[DFT-r2SCAN] BeZrN2 (P3m1): density = 5.00 g/cc, E_coh per atom = 6.14 eV atom⁻¹
[DFT-PBEsol] Ni2ScZn (Fm-3m, #225): room-temperature resistivity = 14.9 uOhm cm
[r2SCAN+rVV10] Ca2H5Pd (Cmmm, #65): atomic volume = 10.8 Å3/atom
[r2SCAN+rVV10] RbTaOCl4 (P2/c): magnetic moment per atom = 0.00 μB/atom
[DFT-r2SCAN] AuBaCu (P63/mmc, #194): E_f = -0.47 eV atom⁻¹
[DFT-r2SCAN] BaP (Fm-3m, #225): atomic volume = 35.9 Å3/atom
[DFT-r2SCAN] arsenopyrite-type AsFeTe: E_f = -0.12 eV atom⁻¹
[DFT-r2SCAN] O3PdSr2 (Immm, #71): effective mass of electrons = 0.51 mₑ
[DFT-HSE06] cesium cyanide (R3m, #160): computed E_gap = 6.17 eV
[DFT-r2SCAN] Al2Li2Si (I41/amd, #141): magnetic moment per atom = 0.00 μB/atom
[DFT-r2SCAN] AgAu2Sb3Sn3 (R3m, #160): magnetic moment per atom = 0.00 μB/atom
[DFT-r2SCAN] strontium trisulfide (Imm2, #44): density = 2.79 g/cc